Crystal; Space group; Case; Functional; Ionization potential [eV]; measured
tetragonal lanthanum magnesium oxide (La2MgO4); I4/mmm; (103) facet, half a layer of O termination above O and La, from the bulk band edges; r2SCAN; 5.7; -
monoclinic KCu2H3Se2O10; C2/m; (11-2) facet, half a layer of O termination above O (out of HO2), KSe (out of KCuHSe2O2), O (out of HO2), half a layer of O and Cu, from the bulk band edges; r2SCAN; 6.6; -
triclinic calcium silver fluoride (CaAg2F6); P-1; (1-10) facet, F termination above F, F and CaAg2, from the bulk band edges; r2SCAN+rVV10; 7.8; -
Cs3CdCl5; I4/mcm; (110) surface, ending in Cs2Cl2 over CsCl2, from the bulk band edges; HSE06; 6.9; -
monoclinic Bi2O2Se; C2/c; (110) facet, Se termination above Bi, from the bulk band edges; r2SCAN+rVV10; 5.1; Bi2O2Se (I4/mmm): ionisation energy 5.1 eV (n-type, valence band level)
monoclinic barium magnesium phosphide (Ba2Mg2P3); C2/m; (10-1) facet, Mg termination above BaP, from the bulk band edges; r2SCAN+rVV10; 3.0; -
monoclinic Cu2ZrTe2S; C2/m; (20-1) facet, TeS termination above Zr, from the bulk band edges; HSE06; 4.8; -
orthorhombic Mg4(CN2)N2; Pnma; (102) facet, N (out of MgCN5) termination above C (out of MgC), Mg (out of MgC), Mg, MgN, MgCN4 (out of MgCN5) and 2 N, from the bulk band edges; r2SCAN; 4.4; -